HSE06 run on BaBiCaO₆Sb (R3) (remark: doubtful: it includes the strain energy of another functional's geometry) finished: energy of mixing ΔE_mix (reference states: Ca₂BiSbO₆ and Ba₂BiSbO₆, both in space group R3̄) = 23.49 meV atom⁻¹